When yttrium indium phosphide (Y2InP) in C2/m is calculated with N12, the mean atomic volume is 24.9 A^3/atom.

We ran SevenNet-0 (machine-learned potential) on paramontroseite vanadium dioxide ((010) plane strained biaxially by +2.4%, remaining dimensions unchanged) (remark: doubtful: it relaxed to a cell whose proportions differ from the given one's by over 8%) and found that its lowest optical-branch frequency at the BZ center (negative for an imaginary mode) is -67.72 1/cm.

We ran HSE06 on the Pt-Ni-Ga compound Pt2NiGa in P4/mmm ([001], [100] shear strain component = +2.25%) (remark: doubtful: the cells may be in different spin or electronic states, so their differences needn't come from the stated change) and found that its total magnetic moment per atom is 0.26 μB per atom.

We ran r2SCAN on the Na-Li-Be-Bi compound NaLiBe2Bi2 in P-3m1 and found that its calculated band gap is 0.72 eV.

When francium thallium gallium chloride (Fr2TlGaCl6) in Fm-3m is calculated with HSE06, the elastic stiffness c44 is 5.53 GPa, the Hill-averaged Poisson ratio is 0.316, the longitudinal sound velocity vl (polycrystalline) is 2.519 km s⁻¹, the S-wave velocity of the polycrystalline material is 1.307 km s⁻¹ and the ΘD (elastic) is 135.9 K.

We ran PBEsol on the Hf-Ag-Cu compound HfAgCu4 in F-43m and found that its lowest optical-branch frequency at the BZ center (negative for an imaginary mode) is 116.0 1/cm.

We ran r2SCAN on At5Cs2Li3 in C2/m (+3.6% (100) biaxial strain) (remark: without LO-TO splitting) and found that its highest Γ-point phonon frequency is 271 1/cm.

When yttrium zirconium arsenide (YZrAs2) in R-3m is calculated with PBEsol, the ΘD (elastic) is 371.3 K.